| Formula | Symmetry | Functional | Calculated smallest direct gap [eV] | Hole mass (harmonic mean over directions) [m_e] |
|---|---|---|---|---|
| triclinic C8H26Al2N4 | P-1, no. 2 | HSE06+D3(BJ) | 5.120 | 2.818 |